Simulation summary

## luzonite-type Ga3AlAs4, Au_Ga center, ordered alloy
DD-RSH-CAM results
lowest thermodynamically stable charge state: -2 e

## tetragonal Al1 In1 P2 (P-4m2), Rh_Al center
DD-RSH-CAM results
lowest thermodynamically stable charge state: -2 e

## cubic Al1 As8 Ga7 (F-43m), W_Al center, ordered alloy
HSE06 hybrid DFT results
remark: a charge may not be stable
lowest thermodynamically stable charge state: -1 e

## cristobalite-like GeSe2 (I-42d), I_Se center
DD-RSH-CAM results
remark: a charge may not be stable; this method missed its lab check
lowest thermodynamically stable charge state: -3 e

## rock-salt PbSe, Pt_Pb center
HSE06 hybrid DFT results
remark: a further charge may be stable; a charge may not be stable; this method missed its lab check
lowest thermodynamically stable charge state: 0.00 e

## InAl7N8 (Cm), H on N's site, an ordered alloy, on the 4b site with 3 Al + 1 In neighbours at a mean 1.92 Å
DD-RSH-CAM results
remark: a charge may not be stable; a further charge may be stable
lowest thermodynamically stable charge state: -1 e

## α-AlF3 (R-3c), C on Al's site
r²SCAN with HSE06 band edges results
remark: a charge may not be stable; this method missed its lab check
lowest thermodynamically stable charge state: -4 e

## cubic Cd1 Mg3 Te4 (P-43m), Ag_i center, ordered alloy
HSE06 hybrid DFT results
remark: a lower state may be missing; the guest may have taken a host atom's site; this method missed its lab check
lowest thermodynamically stable charge state: -1 e